[SevenNet-l3i5 (machine-learned potential)] CuHg2InSe4 (space group I-4): lowest optical phonon at the zone centre (negative if imaginary) = 31.77 cm⁻¹
[r²SCAN] Ti3Cu (space group Pm-3n): lowest optical phonon at the zone centre (negative if imaginary) = 129.0 cm⁻¹